DFT results

RbBeF3 (Pm-3m) | GGA-PBE | density: 4.38 g/cm³ | energy above competing phases: 471 meV/atom | cohesive energy: 4.26 eV/atom
ZnAg2La2 (P4/mbm, #127) | r²SCAN | density: 7.08 g/cm³ | energy above competing phases: 95 meV/atom | cohesive energy: 3.23 eV/atom | states at Fermi level: 1.00 per eV per atom
NbO(PO4) (P4/n) | r²SCAN | density: 4.00 g/cm³ | cohesive energy: 6.12 eV/atom
CdNa4As2 (R-3m, #166) | r2SCAN+rVV10 | density: 3.02 g/cm³ | energy above competing phases: 34 meV/atom | cohesive energy: 2.20 eV/atom
Ni4Mn4As3P (P-43m, #215) | r²SCAN | density: 6.84 g/cm³ | energy above competing phases: 43 meV/atom | cohesive energy: 4.06 eV/atom | states at Fermi level: 0.28 per eV per atom
Pd2RbCsF6 (I422, #97), spin-restricted | r2SCAN+rVV10 | density: 5.63 g/cm³ | cohesive energy: 3.69 eV/atom | states at Fermi level: 0.098 per eV per atom
BrCl (Pbam, #55) | r2SCAN+rVV10 | density: 3.35 g/cm³ | energy above competing phases: 35 meV/atom | cohesive energy: 1.49 eV/atom
hexagonal Ce2O3 | r²SCAN | density: 6.93 g/cm³ | energy above competing phases: 25 meV/atom | cohesive energy: 6.92 eV/atom; vs measured: density 6.86 g/cm³ (hexagonal, 298 K)
HfFeB3 (Cmcm) | r²SCAN | density: 9.49 g/cm³ | energy above competing phases: 103 meV/atom | cohesive energy: 6.57 eV/atom | states at Fermi level: 0.19 per eV per atom
Sr3CaMn2FeO10 (I4mm) | r²SCAN | density: 5.30 g/cm³ | energy above competing phases: 27 meV/atom | cohesive energy: 5.34 eV/atom | states at Fermi level: 0.07 per eV per atom
NbIBr3 (Immm) | r2SCAN+rVV10 | density: 4.87 g/cm³ | energy above competing phases: 8 meV/atom | cohesive energy: 3.47 eV/atom
BiOF (R-3m, #166) | GGA-PBE | density: 8.20 g/cm³ | energy above competing phases: 62 meV/atom | cohesive energy: 4.01 eV/atom; vs measured: BiOF (E0_1 type, P4/nmm): density 9.1 g/cm³
Fe2LaGe2 (I4/mmm, #139) | r²SCAN | density: 7.18 g/cm³ | cohesive energy: 4.64 eV/atom | states at Fermi level: 0.552 per eV per atom
Ag2LiF6 (Pc, #7) | r²SCAN | density: 4.73 g/cm³ | cohesive energy: 3.05 eV/atom
pyroxene MnCaGe2O6 | r2SCAN+U | density: 4.49 g/cm³ | energy above competing phases: -15 meV/atom
CrBaSe3 (P2_1/c, #14) | r2SCAN+rVV10 | density: 5.13 g/cm³ | energy above competing phases: 42 meV/atom | cohesive energy: 4.17 eV/atom